DFT results

1. BaEuI4 (C2/c, monoclinic): r²SCAN+rVV10 principal EFG component V_zz at the Ba site -2.90 ×10²¹ V/m², η of the EFG at Ba 0.93, Ba quadrupolar coupling magnitude 16.5 MHz, highest ν_NQR(Ba) 9.39 MHz, principal EFG component V_zz at the Eu site -4.79 ×10²¹ V/m², η of the EFG at Eu 0.36
2. Ti2Co3Ga2 (R-3m, rhombohedral): DFT (r2SCAN) principal EFG component V_zz at the Ti site 5.58 ×10²¹ V/m², η of the EFG at Ti 0.00, Ti quadrupolar coupling magnitude 33.3 MHz, highest ν_NQR(Ti) 7.14 MHz, principal EFG component V_zz at the Ga site -5.34 ×10²¹ V/m², η of the EFG at Ga 0.00
3. C15H12N2O2S (P21, monoclinic): r²SCAN+rVV10 principal EFG component V_zz at the S site 21.4 ×10²¹ V/m², η of the EFG at S 0.80, S quadrupolar coupling magnitude 35.9 MHz, highest ν_NQR(S) 19.8 MHz
4. Cu2PuBr6 (P21/c): r²SCAN+U+rVV10 principal EFG component V_zz at the Cu site 1.45 ×10²¹ V/m², η of the EFG at Cu 0.91, Cu quadrupolar coupling magnitude 7.71 MHz, highest ν_NQR(Cu) 4.35 MHz
5. CoFe2(AsO4)2(OH)2·4H2O (P21/c, monoclinic): r²SCAN+U principal EFG component V_zz at the As site -5.73 ×10²¹ V/m², η of the EFG at As 0.87, As quadrupolar coupling magnitude 43.1 MHz, highest ν_NQR(As) 24.1 MHz
6. CuC5O2N2H3Br (Pmc21): r²SCAN+rVV10 principal EFG component V_zz at the Br site 27.3 ×10²¹ V/m², η of the EFG at Br 0.29, Br quadrupolar coupling magnitude 204 MHz, highest ν_NQR(Br) 103 MHz
7. Sc2SbS (Pnma, orthorhombic): DFT (r2SCAN) principal EFG component V_zz at the Sb site 1.36 ×10²¹ V/m², η of the EFG at Sb 0.73, Sb quadrupolar coupling magnitude 17.8 MHz, highest ν_NQR(Sb) 4.92 MHz, principal EFG component V_zz at the S site 1.06 ×10²¹ V/m², η of the EFG at S 0.88
8. Ca4Mg2Ag5 (Ibam, orthorhombic): DFT (r2SCAN) principal EFG component V_zz at the Mg site 0.21 ×10²¹ V/m², η of the EFG at Mg 0.99, Mg quadrupolar coupling magnitude 0.992 MHz, highest ν_NQR(Mg) 0.263 MHz
9. MgMn4GaC2 (P-6m2, hexagonal): DFT (r2SCAN) principal EFG component V_zz at the Mg site -1.02 ×10²¹ V/m², η of the EFG at Mg 0.00, Mg quadrupolar coupling magnitude 4.93 MHz, highest ν_NQR(Mg) 1.48 MHz, principal EFG component V_zz at the Ga site -9.90 ×10²¹ V/m², η of the EFG at Ga 0.00
10. Y4CuAu3 (Pmm2): DFT (r2SCAN) principal EFG component V_zz at the Cu site 3.13 ×10²¹ V/m², η of the EFG at Cu 0.86, Cu quadrupolar coupling magnitude 16.7 MHz, highest ν_NQR(Cu) 9.29 MHz
11. Sr3Mg2Ag4 (C2/m, monoclinic): DFT (r2SCAN) principal EFG component V_zz at the Mg site 1.92 ×10²¹ V/m², η of the EFG at Mg 0.05, Mg quadrupolar coupling magnitude 9.24 MHz, highest ν_NQR(Mg) 2.77 MHz
12. Rb2PdI3F (Amm2, orthorhombic): r²SCAN+rVV10 principal EFG component V_zz at the Rb site 2.93 ×10²¹ V/m², η of the EFG at Rb 0.70, Rb quadrupolar coupling magnitude 9.46 MHz, highest ν_NQR(Rb) 5.10 MHz, principal EFG component V_zz at the F site 10.2 ×10²¹ V/m², η of the EFG at F 0.23
13. Ca2Pd9As3 (C2/c, monoclinic): DFT (r2SCAN) principal EFG component V_zz at the Ca site 1.26 ×10²¹ V/m², η of the EFG at Ca 0.66, Ca quadrupolar coupling magnitude 1.24 MHz, highest ν_NQR(Ca) 0.253 MHz
14. Ba4CoTi2O10 (Cmce, orthorhombic): r²SCAN+U principal EFG component V_zz at the Co site -14.0 ×10²¹ V/m², η of the EFG at Co 0.09, Co quadrupolar coupling magnitude 142 MHz, highest ν_NQR(Co) 30.4 MHz, principal EFG component V_zz at the Ti site -0.48 ×10²¹ V/m², η of the EFG at Ti 0.80
15. KAm2F8 (C2/m, monoclinic): DFT (r2SCAN) principal EFG component V_zz at the K site -0.63 ×10²¹ V/m², η of the EFG at K 0.50, K quadrupolar coupling magnitude 0.913 MHz, highest ν_NQR(K) 0.475 MHz
16. La2NiSi2 (C2/m, monoclinic): DFT (r2SCAN) principal EFG component V_zz at the Ni site 6.36 ×10²¹ V/m², η of the EFG at Ni 0.21, Ni quadrupolar coupling magnitude 24.9 MHz, highest ν_NQR(Ni) 12.5 MHz
17. CuInSeS (R3m, rhombohedral): DFT (r2SCAN) principal EFG component V_zz at the Cu site 4.28 ×10²¹ V/m², η of the EFG at Cu 0.00, Cu quadrupolar coupling magnitude 22.8 MHz, highest ν_NQR(Cu) 11.4 MHz, principal EFG component V_zz at the In site -10.2 ×10²¹ V/m², η of the EFG at In 0.00
18. PtCuSb (Cmce, orthorhombic): DFT (r2SCAN) principal EFG component V_zz at the Cu site -4.00 ×10²¹ V/m², η of the EFG at Cu 0.32, Cu quadrupolar coupling magnitude 21.3 MHz, highest ν_NQR(Cu) 10.8 MHz, principal EFG component V_zz at the Sb site 8.60 ×10²¹ V/m², η of the EFG at Sb 0.72
19. TlZnAlF6 (Imma): DFT (r2SCAN) principal EFG component V_zz at the Al site 1.23 ×10²¹ V/m², η of the EFG at Al 0.05, Al quadrupolar coupling magnitude 4.37 MHz, highest ν_NQR(Al) 1.31 MHz
20. MgAuZn2 (I-4m2, tetragonal): DFT (r2SCAN) principal EFG component V_zz at the Mg site 0.18 ×10²¹ V/m², η of the EFG at Mg 0.00, Mg quadrupolar coupling magnitude 0.865 MHz, highest ν_NQR(Mg) 0.259 MHz
21. Ba2PtHfO6 (Fm-3m, cubic): DFT (r2SCAN) principal EFG component V_zz at the Ba site 0.00 ×10²¹ V/m², principal EFG component V_zz at the Pt site 0.00 ×10²¹ V/m², principal EFG component V_zz at the Hf site 0.00 ×10²¹ V/m², principal EFG component V_zz at the O site 11.7 ×10²¹ V/m², η of the EFG at O 0.00, O quadrupolar coupling magnitude 7.23 MHz
22. TiNi14Cu (P4/mmm, tetragonal): DFT (r2SCAN) principal EFG component V_zz at the Ti site -1.10 ×10²¹ V/m², η of the EFG at Ti 0.00, Ti quadrupolar coupling magnitude 6.55 MHz, highest ν_NQR(Ti) 1.40 MHz, principal EFG component V_zz at the Cu site 0.16 ×10²¹ V/m², η of the EFG at Cu 0.00
23. BaNiZrS3 (Cmcm, orthorhombic): DFT (r2SCAN) principal EFG component V_zz at the Ba site -6.35 ×10²¹ V/m², η of the EFG at Ba 0.79, Ba quadrupolar coupling magnitude 36.2 MHz, highest ν_NQR(Ba) 19.9 MHz, principal EFG component V_zz at the Ni site -1.71 ×10²¹ V/m², η of the EFG at Ni 0.86
24. Ba2Pd2Cu (Immm, orthorhombic): DFT (r2SCAN) principal EFG component V_zz at the Ba site 8.22 ×10²¹ V/m², η of the EFG at Ba 0.65, Ba quadrupolar coupling magnitude 46.9 MHz, highest ν_NQR(Ba) 25.1 MHz, principal EFG component V_zz at the Pd site 12.8 ×10²¹ V/m², η of the EFG at Pd 0.68
25. Co5ZnGe3 (P63/mcm): DFT (r2SCAN) principal EFG component V_zz at the Zn site -1.48 ×10²¹ V/m², η of the EFG at Zn 0.00, Zn quadrupolar coupling magnitude 4.36 MHz, highest ν_NQR(Zn) 1.31 MHz, principal EFG component V_zz at the Ge site 5.83 ×10²¹ V/m², η of the EFG at Ge 0.11
26. Ba3LaTi2O9 (P-3m1, trigonal): DFT (r2SCAN) principal EFG component V_zz at the La site -18.9 ×10²¹ V/m², η of the EFG at La 0.00, La quadrupolar coupling magnitude 94.1 MHz, highest ν_NQR(La) 20.2 MHz, principal EFG component V_zz at the Ti site 1.38 ×10²¹ V/m², η of the EFG at Ti 0.00
27. lithium orthoantimonate (P2/c, monoclinic): DFT (r2SCAN) principal EFG component V_zz at the Sb site 6.47 ×10²¹ V/m², η of the EFG at Sb 0.43, Sb quadrupolar coupling magnitude 84.9 MHz, highest ν_NQR(Sb) 24.6 MHz
28. YInGa2 (P4/mmm): DFT (r2SCAN) principal EFG component V_zz at the Y site -1.84 ×10²¹ V/m², η of the EFG at Y 0.00, principal EFG component V_zz at the In site 10.6 ×10²¹ V/m², η of the EFG at In 0.00, In quadrupolar coupling magnitude 198 MHz, highest ν_NQR(In) 33.1 MHz
29. V2Ni9Ge (P4/mmm, tetragonal): DFT (r2SCAN) principal EFG component V_zz at the V site 1.00 ×10²¹ V/m², η of the EFG at V 0.00, V quadrupolar coupling magnitude 1.26 MHz, highest ν_NQR(V) 0.270 MHz, principal EFG component V_zz at the Ge site 0.88 ×10²¹ V/m², η of the EFG at Ge 0.00
30. HfTiSn (P-62m): DFT (r2SCAN) principal EFG component V_zz at the Hf site 9.19 ×10²¹ V/m², η of the EFG at Hf 0.80, Hf quadrupolar coupling magnitude 749 MHz, highest ν_NQR(Hf) 149 MHz, principal EFG component V_zz at the Ti site 1.48 ×10²¹ V/m², η of the EFG at Ti 0.57
31. Ni2PdF6 (P42/mnm, tetragonal): r²SCAN+U principal EFG component V_zz at the Ni site -0.77 ×10²¹ V/m², η of the EFG at Ni 0.07, Ni quadrupolar coupling magnitude 3.00 MHz, highest ν_NQR(Ni) 1.50 MHz
32. BaPdPtGe2 (I-4m2, tetragonal): DFT (r2SCAN) principal EFG component V_zz at the Ba site -7.79 ×10²¹ V/m², η of the EFG at Ba 0.00, Ba quadrupolar coupling magnitude 44.4 MHz, highest ν_NQR(Ba) 22.2 MHz, principal EFG component V_zz at the Pd site 4.14 ×10²¹ V/m², η of the EFG at Pd 0.00